Computed values

1. Cu adatom on Cu(111), ε_biax = +1.5%: transition-state theory on PBEsol with r²SCAN+rVV10's prefactor (remark: not checked against measurements; only a scale, as the barrier is under 3 kT) rate per path of hopping in the easiest direction (25 °C) 1.7e+11 s⁻¹, rate per path of hopping in the easiest direction (100 °C) 2.8e+11 s⁻¹, rate per path of hopping in the easiest direction (250 °C) 4.9e+11 s⁻¹, rate per path of hopping in the easiest direction (400 °C) 6.8e+11 s⁻¹